First-principles data

crystal  case  method  net spin moment of the cell [μB]  largest spin moment on one atom [μB]
Engel's salt (KMgH9C2O10)  point defect V_H (q = 0) (site 1 of 5), supercell of 46 atoms  r2SCAN+D3(BJ)-ATM  1  0.282